- P₈Se₁₁S in P1: r2SCAN+D3(BJ) energy relative to the composition-weighted average of P₂S₃ and P₂Se₃ in their P21/c forms -2.177 meV per atom